Simulation summary

formula, symmetry, case, theory, remark, result, experimental value
Ge(111) with one H on each top Ge atom, -, "etch step (*Ge)GeI3 + I(g) → *Ge• + GeI4(g) (I• breaking the last Ge-Ge back bond; once the site has reacted with 2 HI), simulation cell with a 1.25 nm² cross-section parallel to the surface", HSE06-D3(BJ)//r2SCAN+rVV10, not checked against measurements; its electronic state is in doubt; without the halogen atom's spin-orbit coupling, ΔE (separated reactants → separated products) -0.63 eV, -
"GaAlAs2:Cd (P-4m2, 12.5% of Al sites, [Cd] = 1.4×10²¹ cm⁻³)", -, "ordered alloy, periodically repeated neutral dopants, lattice constants fixed at the undoped r2SCAN values, no SOC", LAK on r2SCAN geometries, not checked against measurements, "hole–dopant coupling strength (RMS matrix element × cell volume, Δk = 0.78 Å⁻¹, 0.23 eV from the VBM) 120 eV Å³", -
single Co atom adsorbed at the B step edge (triangular microfacet) of Zr(0001), -, -, PBEsol, functionals disagree on its spin, "distance to the nearest Zr atom at the step's foot 2.32 Å; Hirshfeld spin moment, absolute value, at the step's foot 0.00 μB", -
a-In–Ga–Zn–O with cation ratio In:Ga:Zn = 10:1:1, -, "In atom (bonded to 5 O; 3.96 Å from the defect) at an O vacancy (charge 0; the missing O was bonded to 3 In and 1 Zn; nearest metals In at 2.1 Å, In at 2.1 Å, Zn at 2.6 Å, In at 2.9 Å and Zn at 3.7 Å)", HSE06 on r2SCAN geometries, "such values missed their lab check, which had only other elements; a learned potential made the glass", C_Q(¹¹⁵In) 208 MHz, -
HCl adsorbed on Si-terminated CoSi2(111) precovered with 5.4 N per nm², -, 1.12 nm² cell, RPBE//rev-vdW-DF2, "the same calculation in rev-vdW-DF2 missed its lab check on clean surfaces; the surface itself rearranges; the layer rearranges into a lower form than its reference; an adsorbed state may be short-lived; only a state on top of the layer, and a chemisorbed one may have been missed; may include a further rebuilding of the surface; the layer is metastable", "adsorption energy, with more negative values meaning stronger binding 0.01 eV", -
"capacitor at V = 0 (film: wurtzite Al0.67Sc0.33N (0001), both electrodes: TiN (111) with Ti termination)", -, "8 cation planes thick, ordered alloy with zigzag chains of the rarer cation, rock-salt TiN strained to fit the film, single domain, with Mg in place of all the outermost cations at its top interface, polarized away from the top interface, planes counted from the interface that the polarization points away from", r2SCAN+rVV10, not checked against measurements; the electrode is strained by up to 5.6%, out-of-plane polar offset Δz(cation–anion) at cation plane 7 0.50 Å; out-of-plane polar offset Δz(cation–anion) at cation plane 8 0.54 Å, -
HI adsorbed on Ru(0001) precovered with 1.9 chd per nm², -, "1.59 nm² cell, chd: 1,3-cyclohexadiene", rev-vdW-DF2, this method missed its lab check on clean surfaces; an adsorbed state may be short-lived; the clean surface's cell may differ in width, "E_ads − E_ads(clean surface), positive if weaker 0.07 eV", -
PdCu, "Pm-3m, no. 221", under [100] uniaxial tensile stress, r2SCAN, past the first instability in r2SCAN, length of the most stretched Cu–Cu bond at 7.5% tensile strain 3.203 Å; length of the most stretched Cu–Cu bond at 8.8% tensile strain 3.241 Å; length of the most stretched Cu–Cu bond at 10% tensile strain 3.278 Å, -
intermediate of the gas-phase oxidative addition Rh(MeCp) + GeH4 → RhH(GeH3)(MeCp), -, "triplet state, old and new bonds both present", PBE0-D3(BJ)//ωB97X-D3(BJ), not checked against measurements, relative enthalpy at 298 K (vs. separated reactants) -123.8 kJ mol⁻¹, -
cubic ZnS, -, "substitutional Sc impurity at the Zn site, net magnetization 0 μB (q = +1), 1 μB (q = 0)", HSE06, -, (0/+) charge transition level above the VBM 3.03 eV; (0/+) charge transition level below the CBM 0.34 eV, "ZnS (phase not stated): defect level below the conduction band 0.35 eV (for Sc, donor, Zn site), defect level below the conduction band 0.35 eV (for Sc, donor, on Zn site)"
4H-SiC, -, "complex formed by O in an interstitial position and a substitutional P impurity at the C site, 4H polytype, charge 0, spin 1/2, on the quasi-cubic site of C, about C1 symmetry, nucleus: C with 4 Si at 1.84 to 1.89 Å, 1.87 Å from the atom with the most spin", DD-PBE0 on HSE06 geometries, this charge is never the stable one; probably depends on the cell's size; sensitive to the k-mesh, Voronoi spin population of the atom 0.023 electrons, -
clean MgO(100), -, "etch step NF3(g) → F (on 1 Mg) + NF2 (on 3 Mg and 1 O), with the surface's O-Mg and Mg-O parted (NF3 breaking its N-F bond), computational cell spanning 1.41 nm² in the surface plane", r2SCAN+rVV10, not checked against measurements, E_ads of the reactant (negative if bound) -0.34 eV; relative energy of the product (separated reactants = 0) -0.87 eV, -
Cu replacing Ni at the coincidence interface joining the Si-terminated (111) face of NiSi2 to the Ti-terminated (111) face of TiN, -, "1 solute per 0.88 nm², 7:12 surface unit cell match, twist angle 10.9°, TiN strain -2.8% and -2.8%", r2SCAN, "not checked against measurements; an idealized interface, with no sites tried inside the TiN", "E_seg,min (from a substitutional site in bulk NiSi2, negative if bound) -0.69 eV", -
glassy In2O3, -, "O atom (bonded to 4 In; 2.53 Å from the defect) at interstitial H (charge -1; as a hydroxyl; nearest metals In at 2.5 Å, In at 2.6 Å, In at 2.7 Å, In at 2.8 Å and In at 2.9 Å)", HSE06 on r2SCAN geometries, "such values missed their lab check; a learned potential made the glass; it may ionize in a larger cell; metals trap two of the electrons, and in HSE06 such forms are almost never as stable as charge +1; includes a lasting rearrangement of the glass; the sign means little, as η is near 1", NQCC C_Q for ¹⁷O -2.55 MHz, -
adlayer of CuCp on Al/Cu-terminated θ-CuAl2(101), -, 1.88 nm² of surface per periodic cell, rev-vdW-DF2, -, electron work function at a surface coverage of 3.2 nm⁻² 4.23 eV; mean Bader charge per adsorbate at 3.2 per nm² -1.12 e; electron work function at a surface coverage of 4.3 nm⁻² 4.45 eV; mean Bader charge per adsorbate at 4.3 per nm² -0.86 e; electron work function at a surface coverage of 5.3 nm⁻² 4.81 eV; mean Bader charge per adsorbate at 5.3 per nm² -0.59 e, -
"hydroxylated ZnO(10-10) surface of wurtzite with 3.0 terminal OH, 3.0 bridging OH and 3.0 H2O molecules per nm²", -, "C atom (in CHO2; bonded to H and 2 O) of reacted HCOOH (split into CHO2 (on Zn) and H (on O)), areal coverage of 0.75 per square nanometer", PBEsol ΔSCF on r2SCAN+rVV10 geometries, "other products may be lower; less sure, as electrons probably drifted into a level that the hole pulls down", "EB(C 1s) (adsorbate-free surface E_vac = 0, calibrated to one experimental line) 292.91 eV", -
reaction Ni(CH2CHCH2)(Cp)* → Ni(cyclo[CCHCHCHCH])(CH2CHCH2)* + H* on Al/Ni-terminated NiAl(110) precovered with 3.0 (Cp) per nm², -, 1.64 nm² of surface per periodic cell, harmonic transition-state theory on RPBE//rev-vdW-DF2, "may be too fast, as any rise to the separated fragments isn't counted; the reactant is unbound in this method, so this means little", base-10 logarithm of the forward reaction rate constant in s⁻¹ at 200 °C -13.7; base-10 logarithm of the forward reaction rate constant in s⁻¹ at 300 °C -9.2; base-10 logarithm of the forward reaction rate constant in s⁻¹ at 400 °C -6.0, -
TaB2, "P6/mmm, no. 191", "vacancy-mediated Ag diffusion, substitutional on the Ta site, paired with V_Ta", optB86b-vdW on r2SCAN geometries, not checked against measurements; an upper bound; activation energies built on it missed their lab check, "migration barrier within the (001) plane 5.54 eV; upper bound on the migration barrier for three-dimensional diffusion 7.83 eV; maximum saddle-point energy of the dopant-moving jumps, with the lowest dopant–vacancy pair as zero 0.27 eV", -
"aqueous cleavage of the Zn-O bond of Zn(OH)(H2O)2-OZn(OH)(H2O)2 (a cluster model of an oxide of In, Ga, Zn or Sn, such as IGZO or ITO) by water (helped by NH3)", -, "1 M etchant, +3 explicit H2O, hydrolytic cleavage", r2SCAN-D4/SMD//B3LYP-D4, "this method missed its lab check; includes the metal's uptake of water; the metal may hold too few waters; forms with a further bridge, which can be much lower, were left out", "Gibbs energy of activation Δ‡G from separated reactants (zinc–oxygen bond cleavage, T = 25 °C) 3.5 kJ mol⁻¹", -
nitrogen diffusion along the (001) Σ5 twist boundary in fcc Ir, -, -, RPBE, the same calculation in r2SCAN missed its lab check, energy barrier for interstitial nitrogen migration parallel to [310] 1.58 eV; energy barrier for interstitial nitrogen migration parallel to [-130] 1.58 eV, -
the reaction Al(CH3CH(CH2)CH3)2* + NiCl2* → Al(CH3CH(CH2)CH3)2Cl* + NiCl* on Al-terminated Ni2Al3(10-11), -, -, harmonic transition-state theory on r2SCAN+rVV10//rev-vdW-DF2, "the same calculation in rev-vdW-DF2 missed its lab check on barriers; a lower path, on which other bonds change too, may exist", "log10(kf/s⁻¹) at 200 °C, per site at unit coverages 0.7; log10(kf/s⁻¹) at 300 °C, per site at unit coverages 2.8; log10(kf/s⁻¹) at 400 °C, per site at unit coverages 4.3; log10 of the reverse rate constant in s⁻¹ at 300 °C, per site at unit coverages 3.9", -
adsorbed [Al(N(CH3)2)2(acac)] on the aluminum/ruthenium-terminated (110) surface of RuAl, -, acac: acetylacetonate, r2SCAN+rVV10//rev-vdW-DF2, the same calculation in rev-vdW-DF2 missed its lab check; the slab's lower magnetic state isn't used, "adsorption energy, with more negative values meaning stronger binding -3.36 eV; ΔE_form, energy zero set by solid Al and CH4, H2O, NH3 and H2 gases 4.53 eV", -
ZrSiO4, "I41/amd, no. 141", substitutional P impurity at the O site, DD-RSH-CAM, this method missed its lab check on levels, luminescence band width at 300 K for capture of a hole by the defect with charge -1 0.66 eV, -
"hydroxylated monoclinic ZrO2(001), with 7.5 bridging OH per nm², after adsorbing 5.6 HCl per nm²", -, 1.07 nm² cell, r2SCAN+rVV10, "a rebuilt layer, which a real surface needn't reach; from a provisional projection", "initial-state average ICOHP of the back bonds to Zr left unbroken, for surface O that gains 1 added H neighbors -4.97 eV; final-state average ICOHP of the unbroken back bonds to Zr of surface O atoms having 1 added H neighbors -3.35 eV", -